First-principles data

Pd₃NiGe₂Si₂ (Pm, no. 6); MACE-MPA-0 (machine-learned potential); lowest optical phonon at the zone centre (negative if imaginary) 85.97 cm⁻¹
TaS₂, two-dimensional crystal; PBE; lowest optical phonon at the zone centre (negative if imaginary) 215.2 cm⁻¹
rutile MnF2 (P42/mnm); PET-OMat-S (machine-learned potential); lowest optical phonon at the zone centre (negative if imaginary) 31.11 cm⁻¹
Ti3IrSi4 (Pm); MACE-MPA-0 (machine-learned potential); lowest optical phonon at the zone centre (negative if imaginary) 73.34 cm⁻¹
1T-IrTe₂; LDA; lowest optical phonon at the zone centre (negative if imaginary) 125.0 cm⁻¹
Mg₃SeTe₂ (Imm2, no. 44); r2SCAN; lowest optical phonon at the zone centre (negative if imaginary) 55.75 cm⁻¹
Ti₂SiGe (C2/m, no. 12); PBE; lowest optical phonon at the zone centre (negative if imaginary) 74.24 cm⁻¹
Fe₂Co₃Pd₃ (P4mm, no. 99); PET-OMat-S (machine-learned potential); lowest optical phonon at the zone centre (negative if imaginary) 110.8 cm⁻¹